Computed values

## monoclinic GaInSSe2 (Cc), (010) biaxial strain, ε = -0.5%
DFT-PBEsol results
remark: doubtful
average electronic part of the relative permittivity: 7.701
n∞ (orientational average): 2.775

## Hf2NSe (P63/mmc)
DFT-r2SCAN results
ρ(300 K): 39.1 μΩ-cm

## cubic ZnFe3 (Pm-3m)
DFT-r2SCAN results
net magnetic moment μ: 1.95 μB per atom

## tetragonal Ni2YMg2 (I4/mmm)
AM05 results
ΔHf: -0.16 eV/atom